Calculated properties

compound & case & method & remark & result \\
\hline
C in place of Si at the interface of Sc3Si5(11-20) on Si(001) & 1.12×10¹⁴ per cm² & hybrid DFT (HSE06) & another sort of site lies lower; an idealized interface; the same calculation in r2SCAN failed its lab check & energy on the substitutional site in the interior of Si relative to the main interface site 0.61 eV; energy at the substitutional site in the third Si atomic layer relative to the main interface site 0.00 eV; energy at the substitutional site in the second Si atomic layer relative to the main interface site 0.09 eV; energy of an interstitial at the interface relative to the main interface site -0.18 eV; energy for Si-site substitution in the Sc$_3$Si$_5$ interior with respect to the main interfacial site 1.11 eV \\
hexagonal Zr (10$\bar{1}$1) on top of tetragonal Mo$_3$B$_2$ (100) & - & r2SCAN+rVV10 & - & work of interfacial separation 5.22 J m-2; smallest cross-interface atomic separation 2.51 Å; work function difference (Zr minus Mo$_3$B$_2$) -0.56 eV \\
cubic ZrN (100) contact to rhombohedral NaLuS$_2$ (0001) & - & r2SCAN+rVV10 with HSE06 band edges & this method failed a lab check: a barrier's change between two metals on one substrate & Schottky barrier height for electrons 0.55 eV; Schottky barrier height for holes 2.70 eV \\
tetragonal ZnSnP$_2$ (110) on top of tetragonal AlInP$_2$ (112) [zincblende (110)], lattice match 2 & - & r2SCAN+rVV10 & - & work of separation (WoS) 1.92 J m-2; min. cross-interface atomic distance 2.36 Å; interface dipole energy 0.10 eV \\
AlN$_{0.14}$O$_{1.29}$ deposited on InGaAs$_2$ & - & dielectric-dependent PBE0 & a learned potential made the glass; this method failed its lab check & theoretical band gap of the dielectric 6.480 eV \\
orthorhombic AuSn$_4$ (010) on top of tetragonal TeO$_2$ (101) & - & r2SCAN+rVV10 & this method failed a lab check: work of separation & work of interfacial separation 0.40 J m-2 \\
NiSi$_2$/Si (110) interface, with segregated Pt & - & DFT (r2SCAN) & - & γ$_{int}$ 0.36 J m-2 \\
interface between CuPd (110) and MoB$_2$ (10$\bar{1}$4) & - & r2SCAN+rVV10 & - & work of separation (WoS) 3.46 J m-2; W$_{ad}$ (capped at 2γ_metal) 3.46 J m-2; wetting angle 39 degrees; interface distance d$_{int}$ 1.84 Å \\
Fm-3m BaF2(111) on Fm-3m Ni(111) & - & r2SCAN+rVV10 & this method missed its lab check & electronic contribution to the film's out-of-plane dielectric constant 2.30 \\
monoclinic ZrSe$_3$ (001) on top of cubic SiC$_2$N$_4$ (110) & - & r2SCAN+rVV10 & - & work of interfacial separation 0.01 J m-2; smallest cross-interface atomic separation 2.15 Å; interface dipole potential 0.42 eV \\
AlGaO$_3$ deposited on InGaAs$_2$ & - & DFT (r2SCAN) & a learned potential made the glass; this method failed its lab check & volumetric mass density of the gate dielectric 3.887 g/cm³; electronic dielectric constant of the gate insulator 2.937 \\
I41md NbAs(001) on R-3m B(01-12) & - & r2SCAN+rVV10 with HSE06 band edges & this method failed a lab check: a barrier's change between two metals on one substrate & Schottky barrier height for electrons 1.17 eV; Schottky barrier height for holes 0.88 eV \\
AlGaO$_3$ deposited on WS$_2$ monolayer & - & DFT (r2SCAN) & a learned potential made the glass; this method failed its lab check & volumetric mass density of the gate dielectric 3.887 g/cm³; electronic dielectric constant of the gate insulator 2.937 \\
Te in Pd at 700 K & - & DFT (r2SCAN) & - & GB segregation free energy -0.585 eV; segregation energy at the most favourable site -0.922 eV; solute misfit volume 5.406 Å^3 \\
I4/mmm NbGa3(001) on P-4m2 Ga2AsP(100) [zincblende (110)] & - & r2SCAN+rVV10 & this method failed a lab check: work of separation & work of interfacial separation 1.58 J m-2 \\
P42/mnm SnO2(100) on Fm-3m AgBr(110) & - & r2SCAN+rVV10 with HSE06 band edges & - & E$_v$(SnO$_2$) - E$_v$(AgBr) -1.97 eV; E$_c$(SnO$_2$) - E$_c$(AgBr) -1.06 eV \\